| Crystal | Space group | Theory | Volume-specific absorption cross-section σ_abs/V of a small sphere in H₂O (400–700 nm) [μm²/μm³] | Volume-specific absorption cross-section σ_abs/V of a small sphere in H₂O (700–1350 nm) [μm²/μm³] |
|---|---|---|---|---|
| Ag4 Ca1 In2 Mg1 | R-3m, rhombohedral | r2SCAN meta-GGA | 17 | 4.5 |
| Bi2 Cu1 Pd8 | C2/m, monoclinic | r2SCAN meta-GGA | 20 | 4.8 |